crystal	system	method	remark	ΔEB(C 1s) relative to C bound to 2 F in CF2(g) [eV]
hydroxylated α-cristobalite SiO2(101) (single silanols, 4.9 OH/nm²)	C atom (in CF2; bonded to 2 F, and to O and Si of the surface) of reacted CF2 (turned into CHF2O (with OH from the slab, on Si)), θ = 0.61 nm⁻²	HSE06 ΔSCF on r²SCAN+rVV10 geometries	not checked against measurements; other products may be lower	-2.34